Si-terminated bare CoSi₂(111) surface (outermost trilayer Si-Co-Si), surface Si atom (bonded to 3 Co and 3 Si, and to F of the adsorbate; 0.1 Å below the adsorbate-free surface's top heavy atom; one of 2 alike) beside reacted SF4 (split into FS (on Co and Si) and 3 × F (on Si)), coverage 0.91 per nm² by r²SCAN+rVV10 (remark: other products may be lower) -> shortest bond length Si-Co 2.32 Å, longest bond length Si-Co 2.36 Å, shortest bond length Si-Si 2.49 Å, longest bond length Si-Si 2.55 Å, bond length Si-F (to the adsorbate) 1.60 Å
hydrogen interstitial (H_i) in amorphous In-Zn oxide with In:Zn = 1:2 by HSE06 (relaxed in HSE06) (remark: a learned potential made the glass; not checked against measurements; the RPA puts such levels lower in energy; some of its traps are shallow in r2SCAN, and may ionise in a larger cell) -> standard deviation over sites of the transition level (+1/-1) 0.22 eV, standard deviation over sites of the transition level (+1/-1, after any downhill hop at each charge) 0.22 eV, standard deviation over sites of the transition level (+1/-1, counting only the hydride at -1) 0.19 eV
Si(111), with one H on each top Si atom, etch step (*Si)GeH2(OH) + H2O(g) → *SiH + GeH2(OH)2(g) (H2O breaking the last Ge-Si back bond), 1.15 nm² cell by HSE06-D3(BJ)//r²SCAN+rVV10 with a CCSD(T) cluster correction (remark: r2SCAN+rVV10 missed its lab check on barriers; the reference surface relaxed to a lower form) -> activation barrier (from the adsorbed state) 1.99 eV, transition-state energy (relative to the separated reactants) 1.66 eV, reverse barrier (from the adsorbed products) 1.70 eV
Mo [#229], unsupported (100) film with a thickness of 2.37 nm, made, 15 atomic layers, 300 K, current along [001] by r²SCAN (remark: not checked against measurements) -> ballistic conductance per width (Fermi level shifted by -0.2 eV) 22.6 G₀/nm, ballistic conductance per width (Fermi level shifted by -0.1 eV) 22.4 G₀/nm, ballistic conductance per width (Fermi level shifted by +0.1 eV) 25.1 G₀/nm, ballistic conductance per width (Fermi level shifted by +0.2 eV) 28.2 G₀/nm
adsorbed SiH₃Cl on the silicon-terminated (210) surface of HfSi (indexed with b < c < a) by rev-vdW-DF2 -> shortest bond from adsorbate Si to surface Hf 2.66 Å, shortest bond from adsorbate Si to surface Si 2.87 Å, shortest bond from adsorbate H to surface Hf 1.96 Å, shortest bond from adsorbate Cl to surface Hf 2.78 Å, longest Si-H bond length within the adsorbate 1.64 Å, Si-Cl bond length within the adsorbate 2.30 Å
GeCl₃-OGeH₃(aq), before any attack on the bond shown by the dash by ωB97M-V/SMD//B3LYP-D4 -> Ge-O Wiberg bond order (bond to the leaving group) 0.86, intrinsic atomic orbital charge on the central Ge 1.26 e, intrinsic atomic orbital charge on the leaving O -0.91 e, HOMO energy -11.181 eV, LUMO energy (may be a diffuse state) -0.117 eV
H interstitial in 2:1:1 (In:Ga:Zn) amorphous In-Ga-Zn oxide by r²SCAN (remark: a learned potential made the glass; not checked against measurements; leaves out levels buried in the valence band; some of its traps are shallow in r2SCAN, and may ionise in a larger cell) -> standard deviation over sites of the filled Kohn-Sham defect level (charge -1, as a hydroxyl beside two trapped electrons) 0.33 eV
the gas-phase dissociative electron attachment e⁻ + SiHEt3 → SiEt3 + H⁻ by B2GP-PLYP-D3(BJ)//ωB97X-D3(BJ) (remark: not checked against measurements) -> thermochemical threshold energy at 0 K 3.40 eV